α-cristobalite SiO2(101) with a single-silanol density of 4.9 nm⁻², reaction B-O-H* + AlMe3 → B-O-AlMe2* + CH4 (next cycle's ligand exchange; following O-H* + BCl3 → O-BCl2* + HCl and then O-BCl2* + H2O → O-BCl(OH)* + HCl and then O-BCl(OH)* + H2O → O-B(OH)2* + HCl; the grafted B is bonded to one O of the surface), 1.63 nm² supercell by r2SCAN+rVV10 (remark: other bonds change too) -> vacuum-referenced highest occupied level of the reacted slab once any volatile product has desorbed -6.38 eV, lowest unoccupied energy level of the product slab with respect to vacuum, without any gaseous by-product -1.61 eV, post-step minus pre-step surface dipole moment per cell (outward positive, any released gas excluded) -0.19 e Å
BF3 adsorbed on bare monoclinic HfO2(001), coverage 0.95 per nm², intact by r2SCAN+rVV10 (remark: partly dissociated, with a bond stretched by over 18%; the surface is metastable, as it has a lower form; at best metastable, as a reacted form is lower in r2SCAN+rVV10; a bond of the surface opens) -> slab deformation energy 1.06 eV, E_def(adsorbate) 3.06 eV, adsorbate-slab interaction energy, excluding deformation energies -7.23 eV, non-local dispersion part of the adsorption energy -0.26 eV, change in zero-point vibrational energy on adsorption 0.02 eV, highest harmonic ν̃ of the adsorbate 1356 cm^-1